Computed values

- GaAs, antisite Ga on the As sublattice next to a Te-on-As substitution, charge 0, spin 1/2, about Cs symmetry, nucleus: As with 4 Ga at 2.46 to 2.47 Å, 3.99 Å from the atom with the most spin: PBEsol on HSE06 geometries (remark: the isotropic part lacks core polarization; in a test radical the isotropic part was over 25% off the all-electron value) isotropic part of the ⁷⁵As hyperfine interaction 43.9 MHz, axial hyperfine interaction parameter b for ⁷⁵As (where A∥ = a + 2b) 21.5 MHz